{"compound": "hydroxylated (1̄11) face of monoclinic-phase HfO₂ bearing 2.3 terminal and 2.3 bridging OH groups per square nanometer", "system": "surface Hf atom (bonded to 5 O, and to O of the adsorbate; 1.5 Å below the adsorbate-free surface's top heavy atom) beside intact adsorbed MeCHO, coverage 0.76 per nm²", "method": "r²SCAN on r²SCAN+rVV10 geometries", "remark": "a bond of the surface opens", "ground-state q_Bader(Hf) [e]": 2.67, "Hf Bader charge (core-hole state, incl. hole charge) [e]": 2.83}